First-principles data

WGe2 (tungsten digermanide) [I4/mmm, No. 139] (at 3 GPa) was studied in DFT (PBEsol), where its unit cell dimension a equals 3.289 Å, its length of lattice vector c equals 8.156 Å, its mass density equals 12.38 g cm⁻³ and its mean distance to the closest neighbouring atom equals 2.668 Å. Measurements on WGe2 (MoSi2 type, I4/mmm) at ambient pressure find a density of 12.1 g/cm³ (X-ray density, Ge-rich limit of homogeneity range, X-ray powder diffraction). Measurements on WGe2 (β, C11b MoSi2-type, I4/mmm) find a = 3.32, c = 8.192 Å (high-pressure synthesised phase).